Simulation summary

| crystal | space group | method | mean density of states in a window of roughly ±0.4 eV centred on E$_F$ [states/eV per atom] | spin polarization near E$_F$ [%] | largest atomic spin magnetic moment [μB] |
|---|---|---|---|---|---|
| MgFeRh4Al2 | P4/mmm | r²SCAN | 0.207 | 5.14 | 3.428 |